First-principles data

Crystal	System	Theory	Remark	Bader charge of Hf (ground state) [e]	Bader charge of Hf (with the core hole, counting its charge) [e]	Range of the initial-state Hf 4f7/2 shifts over the like atoms (highest less lowest) [eV]
hydroxyl-covered monoclinic HfO₂(1̄11) with OH densities of 2.3 nm⁻² (terminal) and 2.3 nm⁻² (bridging)	surface Hf atom (bonded to 6 O, and to Cl of the adsorbate; 1.9 Å below the adsorbate-free surface's top heavy atom; one of 2 alike) beside intact adsorbed SnCl4, areal coverage of 0.76 per square nanometer	r2SCAN on r2SCAN+rVV10 geometries	a bond of the surface opens	2.63	2.76	0.22